DFT results

We ran PBEsol on r2SCAN+rVV10 geometries on the short-circuited Ru/wz-Al0.67Sc0.33N/Ru heterostructure with all layers (0001)-oriented (8 cation planes thick, ordered alloy with zigzag chains of the rarer cation, hcp Ru strained to fit the film, abrupt single-domain model, with 2/3 N added for each outermost cation at its top interface, polarized away from the top interface) (remark: not checked against measurements; includes any change in the interface's reconstruction) and found that its energy change from the stoichiometric interface (relative to N2 at 0 K, uncorrected) is 0.50 eV per N added.